Simulation summary

r2SCAN+D3(BJ) gives Li2IrBr2Cl4 (P-1, triclinic) (-1% biaxial strain in the (001) plane) a longest distance from Br to its first shell of neighbours of 2.709 Å and a strain normal to the (001) plane of 0.608 %.